[ωB97X-D3(BJ)] gaseous Fe(iPr-amd)2, name: bis(N,N'-diisopropylacetamidinato)iron: Fe–N distance (center to ligand) = 2.051 Å, minimum bond angle θ(N–Fe–N) = 65 deg, max. bond angle N-Fe-N = 141 deg